Simulation summary

With r²SCAN, we obtain for Fe4Ni5Zn intermetallic [P4/mmm, #123] a calculated density of 8.59 g/cm^3, a decomposition energy (negative if stable) of 13 meV/atom, a cohesive energy of the solid of 4.46 eV atom⁻¹ and a density of states at the Fermi level of 0.57 per eV per atom.
With r²SCAN, we obtain for the strontium lanthanum silicide Sr3LaSi8 [P-4m2, #115] a shear modulus μ of 45 GPa and a Young's modulus of 110 GPa.